Calculated properties

We ran r²SCAN on orthorhombic Al10Ir2Y [Cmcm] and found that its permittivity at 633 nm (ε1) is 7.9 and its permittivity at 633 nm (ε2) is 32.
We ran r²SCAN on tetragonal Pt4Rh5 [I4/mmm] and found that its permittivity at 633 nm (ε1) is -32 and its permittivity at 633 nm (ε2) is 27.
When hexagonal Fe3TaB2 [P6/mmm] is calculated with r²SCAN, the permittivity at 633 nm (ε1) is -0.09 and the permittivity at 633 nm (ε2) is 19.
When monoclinic Al3Co [C2/m] is calculated with r²SCAN, the permittivity at 633 nm (ε1) is 15 and the permittivity at 633 nm (ε2) is 20.
We ran r²SCAN on Ti3Mn2Al [P4/mmm] and found that its permittivity at 633 nm (ε1) is 21 and its permittivity at 633 nm (ε2) is 36.
When AgSn2GeSe4 [P2/m] is calculated with r²SCAN, the permittivity at 633 nm (ε1) is 8.3 and the permittivity at 633 nm (ε2) is 27.
When cubic GaFeMnNb [F-43m] is calculated with r²SCAN, the permittivity at 633 nm (ε1) is 12 and the permittivity at 633 nm (ε2) is 20.
When orthorhombic Ag2PdLa [Cmcm] is calculated with r²SCAN, the permittivity at 633 nm (ε1) is -3.9 and the permittivity at 633 nm (ε2) is 14.
When cubic PtBiSe [P213] is calculated with r²SCAN, the permittivity at 633 nm (ε1) is 5.8 and the permittivity at 633 nm (ε2) is 19.
We ran r²SCAN on tetragonal Ga3Pd12Nb [P4/mmm] and found that its permittivity at 633 nm (ε1) is -4.4 and its permittivity at 633 nm (ε2) is 38.
When tetragonal GaPt3 [I4/mcm] is calculated with r²SCAN, the permittivity at 633 nm (ε1) is 11 and the permittivity at 633 nm (ε2) is 35.
When Au3In2Bi2 [C2/m] is calculated with r2SCAN+rVV10, the permittivity at 633 nm (ε1) is -20 and the permittivity at 633 nm (ε2) is 22.
We ran r²SCAN on Ba2AgGa4Sn3 [P-4m2] and found that its permittivity at 633 nm (ε1) is -0.38 and its permittivity at 633 nm (ε2) is 20.
When rhombohedral Zn2Ag4MgCa [R-3m] is calculated with r²SCAN, the permittivity at 633 nm (ε1) is -19 and the permittivity at 633 nm (ε2) is 6.1.
We ran r2SCAN+U on tetragonal Cu2Rb3F6 [I4/mmm] and found that its permittivity at 633 nm (ε1) is 1.9 and its permittivity at 633 nm (ε2) is 0.12.
When hexagonal In3Cu2Hf3 [P-62m] is calculated with r²SCAN, the permittivity at 633 nm (ε1) is 0.30 and the permittivity at 633 nm (ε2) is 23.